DFT results

amorphous oxide with a metal composition of In:Ga:Zn = 1:1:2, O atom (neighbours Ga at 1.84 Å (which has 4 O), Ga at 1.88 Å (3 O), Zn at 1.99 Å (4 O); 2.9 Å from the defect) at an O vacancy (charge +1; the missing O was bonded to 2 Ga and 1 Zn; nearest metals Ga at 1.7 Å, Ga at 2.2 Å, Ga at 3.1 Å, Zn at 3.3 Å and Zn at 3.4 Å); LAK on r2SCAN geometries (remark: a learned potential made the glass; this form is never the stable one in HSE06); local s spin magnetization inside the PAW sphere: 0.011 electrons; p-projected spin density integrated over the atomic PAW sphere: 0.059 electrons
Si28B6P4O75 model of BPSG with three B and two P for every 14 Si, reaction P=O + H2O → P(OH)-OH of one molecule with one P=O bond, one reaction site chosen for a low transition state: 1.45 Å double bond, attacked P 4-fold coordinated by O, doubly bonded O coordinated to 1 P; PBE0-D3(BJ) on r2SCAN+rVV10 geometries (remark: not checked against measurements; the glass is a bond-switching model; other bonds change too); E(pre-reaction complex) − E(empty glass) − E(free molecule): 0.05 eV
tetragonal (P42/nmc) HfO2 with uncompensated vacancies on 1.56% of the O sites, clamped to the polar phase's (001) plane at -2% biaxial strain, in its own lowest orientation, Hf32O63 cell; r2SCAN+rVV10; average Bader charge per Hf atom: 2.70 e; average Bader charge per O atom: -1.37 e
copper [Fm-3m], unsupported nanowire of diameter 0.45 nm with its axis along [100], made, temperature 300 K, axial current flow, 5 atoms in the 1D unit cell; PBEsol on rescaled r2SCAN geometries (remark: not checked against measurements; very sensitive to the Fermi level); ballistic conductance: 1.43 G₀; ballistic electrical conductance divided by cross-section area: 0.696 ×10¹⁵ S/m²; ballistic conductance per unit area normalised by its bulk value: 0.623; relative conductivity σ/σ_bulk (constant-τ approximation, same τ for both): 0.349